First-principles data

| Compound | Symmetry | Method | Calculated E_g [eV] |
|---|---|---|---|
| orthorhombic C6H6NO5P | No. 43 | HSE06 | 4.71 |
| RbLiPaCl6 | P-31c | HSE06 | 3.46 |
| orthorhombic lithium uranium fluoride Li2UF5 | No. 59 | r2SCAN+U | 2.01 |
| rhombohedral ordered Cs0.625Rb0.375Br | No. 166 | r2SCAN+rVV10 | 4.81 |